## ZrNbSiC (P-6m2)
DFT (LDA) results
heat of formation: -0.8 eV atom⁻¹

## RbBe3ZnPAs2 (Pmm2)
DFT (r2SCAN) results
heat of formation: -0.4 eV atom⁻¹

## thortveitite-type Y₂Si₂O₇
DFT (LDA) results
heat of formation: -3.6 eV atom⁻¹

## ordered Cd₀.₇₅Mg₀.₂₅S₀.₅Te₀.₅ (R3m)
optB86b-vdW results
remark: doubtful: it includes the strain energy of another functional's geometry
heat of formation: -0.6 eV atom⁻¹

## SnInAgMg (Cm)
PBEsol+D3 results
remark: doubtful: it includes the strain energy of another functional's geometry
heat of formation: -0.1 eV atom⁻¹

## Ti₂C (Fd3̄m)
WC results
remark: doubtful: it includes the strain energy of another functional's geometry
heat of formation: -0.7 eV atom⁻¹

## InCuPdTi (F4̄3m)
PET-OMat-S (machine-learned potential) results
heat of formation: -0.4 eV atom⁻¹

## LiHF (C2/m)
PET-MAD-S 1.6 (machine-learned potential) results
heat of formation: -2.1 eV atom⁻¹

## ordered MgNi₂As₀.₅P₁.₅ (Amm2)
DFT (r2SCAN) results
heat of formation: -0.5 eV atom⁻¹

## ordered In₀.₆Ga₀.₄As₀.₂Sb₀.₈ (R3m)
PET-MAD-S 1.6 (machine-learned potential) results
heat of formation: -0.2 eV atom⁻¹

## Pt₆TiIn (P4/mmm)
SevenNet-0 (machine-learned potential) results
heat of formation: -0.6 eV atom⁻¹

## Ag₅Sc (P4/mmm)
hybrid DFT (HSE06) results
heat of formation: -0.1 eV atom⁻¹